NbW6Mo [P4/mmm], neutral Mo-on-W antisite (site 3 of 3), 32-atom cell, from the pure elements
functional: HSE06
remark: doubtful: it includes the strain energy of another functional's geometry
formation enthalpy: -0.03 eV

Ca3Y3AgS8 [R-3m], neutral Ag interstitial, 30-atom cell, from the pure elements
functional: HSE06
remark: doubtful: it includes the strain energy of another functional's geometry
formation enthalpy: 0.15 eV

Y2Sc2CSb2 [I4/mmm], neutral Sb-on-Y antisite, 35-atom cell, from the pure elements
functional: r2SCAN
formation enthalpy: 3.39 eV

Ni2Cu4Al9 [P-3m1], neutral antisite Al on the Cu sublattice (Al_Cu) (next to 8 Al and 3 Cu), 45-atom cell, chemical potentials of the pure elements
functional: HSE06
remark: doubtful: it includes the strain energy of another functional's geometry
formation enthalpy: 2.11 eV

La2MnIr3 [R-3m], neutral Mn vacancy defect (Vac_Mn), 24-atom cell, chemical potentials of the pure elements
functional: PBEsol
formation enthalpy: 1.42 eV

Ba2V5O9 [P4/mmm], neutral Ba vacancy defect (Va_Ba), 32-atom cell, chemical potentials of the pure elements
functional: r2SCAN+rVV10
formation enthalpy: 6.05 eV

CsCu4Se3 [P4/mmm], neutral Se vacancy defect (Vac_Se) (8-fold site), 32-atom cell, chemical potentials of the pure elements
functional: PBEsol
formation enthalpy: 1.34 eV

YPo [Fm-3m], neutral antisite Y on the Po sublattice (Y_Po), 32-site supercell, μ_Y at the Y-rich limit
functional: HSE06
remark: doubtful: it includes the strain energy of another functional's geometry
formation enthalpy: 2.65 eV

PdNiIn2 [Fm-3m], neutral antisite Pd on the Ni sublattice (Pd_Ni), 32-atom cell, chemical potentials of the pure elements
functional: HSE06
remark: doubtful: it includes the strain energy of another functional's geometry
formation enthalpy: -1.10 eV

TiTa3Nb2C3 [P3m1], neutral antisite Nb on the Ta sublattice (Nb_Ta) (site 3 of 3), 36-atom cell, chemical potentials of the pure elements
functional: PET-OMAD-S (machine-learned potential)
formation enthalpy: 0.15 eV

ScNi2Si [P63/mmc], neutral Si-on-Ni antisite, 32-atom cell, from the pure elements
functional: MACE-MPA-0 (machine-learned potential)
formation enthalpy: 0.33 eV

Bi2InSe4Cl [C2/m], neutral Se vacancy (next to 2 Bi and 1 In), 24-atom cell, from the pure elements
functional: PBEsol
formation enthalpy: 1.75 eV